## La2Zn5Ge3 (Ibam)
r²SCAN results
nearest neighbours (Zn–Ge): 2.48 Å
nearest neighbours (Zn–Zn): 2.53 Å
nearest neighbours (La–Ge): 3.24 Å